{"formula": "GeSi2C2Sn(100) surface", "sg": "I-4m2, tetragonal", "case": "film 3.5 angstroms in thickness", "xc": "WC", "CBM depth below vacuum [eV]": 3.66}
{"formula": "Al2PSb(11-20) surface", "sg": "P3m1, trigonal", "case": "film 12.3 angstroms in thickness", "xc": "RPBE+D3", "CBM depth below vacuum [eV]": 3.85}
{"formula": "Ga2Al2Te2SeS", "case": "2D sheet", "xc": "r²SCAN", "remark": "doubtful", "CBM depth below vacuum [eV]": 3.85}
{"formula": "SnGeSi(100) surface", "sg": "C2/m, monoclinic", "case": "film thickness: 6.2 Å, termination: H", "xc": "PBEsol", "CBM depth below vacuum [eV]": 3.82}
{"formula": "AlGaO3(11-20) surface", "sg": "R3c, rhombohedral", "case": "film 9.8 angstroms in thickness", "xc": "RPBE", "CBM depth below vacuum [eV]": 4.53}
{"formula": "stishovite (SiO2)", "sg": "P42/mnm, tetragonal", "case": "(100) surface plane, film 8.5 angstroms in thickness", "xc": "PBE+D3", "CBM depth below vacuum [eV]": 4.01, "experiment": "SiO2 (amorphous): electron affinity 0.9 eV (298 K)"}
{"formula": "Si3N4", "case": "film, in (0001) orientation,, ca. 7 Å thick, outermost nitrogen exchanged for arsenic", "xc": "HSE06@PBE", "CBM depth below vacuum [eV]": 3.96}
{"formula": "HfSiSe", "sg": "P4/nmm", "case": "(100) surface, 7.1 Å film", "xc": "r²SCAN", "CBM depth below vacuum [eV]": 4.74}
{"formula": "rutile TiO2(101) surface", "sg": "P42/mnm, tetragonal", "case": "film 12.5 angstroms in thickness", "xc": "PBE", "CBM depth below vacuum [eV]": 4.64, "experiment": "TiO2 (rutile, P42/mnm): electron affinity 3.9 eV (approximate)"}
{"formula": "CdCl2", "sg": "R-3m", "case": "sheet, 1 layer", "xc": "PBE0@PBE", "CBM depth below vacuum [eV]": 3.32}
{"formula": "CaHF(110) surface", "sg": "F-43m, cubic", "case": "film 9.5 angstroms in thickness", "xc": "PBE", "CBM depth below vacuum [eV]": 0.97}
{"formula": "BaNCSCl(010) surface", "sg": "P21/m, monoclinic", "case": "film 4.6 angstroms in thickness", "xc": "PBE0@PBE", "CBM depth below vacuum [eV]": 1.49}
{"formula": "In2TeSe", "case": "2D sheet", "xc": "HSE03", "CBM depth below vacuum [eV]": 3.65}
{"formula": "wurtzite InN(11-20) surface", "case": "film 7.2 angstroms in thickness", "xc": "PBE+D3", "CBM depth below vacuum [eV]": 4.84, "experiment": "InN (P63mc): electron affinity 5.8 eV (approximate value)"}
{"formula": "Mo2WS3Se3", "case": "2D sheet", "xc": "LDA", "remark": "doubtful", "CBM depth below vacuum [eV]": 4.18}
{"formula": "Ga2TeSe", "sg": "R3m", "case": "sheet, 3 layers", "xc": "r2SCAN+D3(BJ)", "remark": "doubtful", "CBM depth below vacuum [eV]": 3.72}